Simulation summary

Crystal	Space group	Theory	Result
Pd3Be	Cmcm	DFT-r2SCAN	mean Bader charge (Pd) -0.52 e; mean Bader charge (Be) 1.55 e
C₁₄H₈Cl₄N₂OS	P-1	r2SCAN+rVV10	volume 12.2 Å³ per atom
C₂₄H₈O₆	P2₁/c	r2SCAN+rVV10	formation energy -0.25 eV per atom
ScWMoO₆	P-31c	r2SCAN+U	volume 11.7 Å³ per atom
Rb₂Cr(SO₄)₂·6H₂O	P2₁/c	r2SCAN+U	formation energy -1.46 eV per atom
LuSbI₆	C2	r2SCAN+rVV10	quadrupole coupling size (Sb) 16.8 MHz; highest NQR line (Sb) 4.99 MHz
Y4Ge2C	Cmce	DFT-r2SCAN	formation energy -0.81 eV per atom
Ba₂Au₄AlGe₃	P-4m2	DFT-r2SCAN	mean Bader basin volume (Ba) 25.1 Å³; mean Bader basin volume (Au) 26.7 Å³; mean Bader basin volume (Al) 11.1 Å³; mean Bader basin volume (Ge) 19.4 Å³